Calculated properties

Formula	Symmetry	Theory	ε′(633 nm)	Imaginary part of the dielectric constant at a wavelength of 633 nm
Ti3Mo2Ga	Cmmm	DFT-r2SCAN	0.75	31
LaY3Pd2	Pmc21	DFT-r2SCAN	-5.0	17